monoclinic Bi2MnSe4 (manganese bismuth selenide) (C2/m); Boltzmann equation in r²SCAN+rVV10 (remark: without scattering by spins); anisotropy factor κ_lat(max)/κ_lat(min) at T = 300 K from the BTE with the r2SCAN meta-GGA 2.68; minimum over directions of the lattice thermal conductivity κl at 300 K from r2SCAN Boltzmann transport 0.58 W/(m K); average κ_lat (r2SCAN+vdW, 300 K) 1.04 W/(m K)
CuGePS (R3m); r²SCAN+rVV10; Λ50 at 300 K (phonon BTE, r2SCAN) 178.9 nm; four-phonon scattering rate of heat-carrying phonons normalized to their total rate at 300 K (Boltzmann equation, r2SCAN functional) 13.2 %